Crystal, Space group, Case, Theory, Remark, Result
tetragonal double perovskite strontium zinc tungstate (1 0 0) surface, -, 8.3 Å slab, HSE06 hybrid DFT, -, mean distance to the nearest neighbour 1.969 Å; distance between the film's outermost nuclei 8.022 Å; shortest distance between two atoms 1.768 Å
erbium iron silicide (ErFe2Si2), "I4/mmm, no. 139", -, PBEsol+SOC, -, magnetic moment 0.63 μB per atom
zinc tantalum nitride (ZnTa2N4), "I41/amd, no. 141", "Cu at the Zn position, 1 out of 4", r2SCAN meta-GGA, -, substitution energy 2.26 eV
strontium ruthenium osmium oxide (SrRuOsO6), "P312, no. 149", -, DFT (PBEsol), doubtful, lowest optical phonon at the zone centre (negative if imaginary) 108.2 cm⁻¹